DFT results

Q: What does DFT-PBE give for HfTa2C3 in No. 164?
A: The bulk modulus B_0 is 298 GPa.

Task: estimate the DFT (LDA) result for ZnCd3Te3Se in No. 160.
Answer: bulk modulus B_0 51 GPa

Q: What does PET-OMat-S (machine-learned potential) give for Sn3Si7C2 in No. 8?
A: The bulk modulus B_0 is 70 GPa.

Task: estimate the PET-MAD-S 1.6 (machine-learned potential) result for In4ScAlAs6 in No. 156.
Answer: bulk modulus B_0 59 GPa

Task: estimate the MACE-MPA-0+D3(BJ) (machine-learned potential) result for Sr4MgZnB4O12 in C2/m.
Answer: bulk modulus B_0 108 GPa

Task: estimate the PET-OMat-S (machine-learned potential) result for Mn2Fe3Co3 in No. 166.
Answer: bulk modulus B_0 161 GPa

Task: estimate the DFT (LDA) result for WCrSi4 in No. 65.
Answer: bulk modulus B_0 224 GPa

Q: What does SevenNet-0 (machine-learned potential) give for MnCo3Pt2Ni2 in No. 12?
A: The bulk modulus B_0 is 182 GPa.